Simulation summary

| crystal | space group | case | functional | 50% thermal conductivity accumulation frequency at 100 nm grain size [cm^-1] | 90% thermal conductivity accumulation frequency at 100 nm grain size [cm^-1] |
|---|---|---|---|---|---|
| Ag2MgMnO4 | P2/m, #10 | temp. 600 K | r2SCAN+U | 146 | 355 |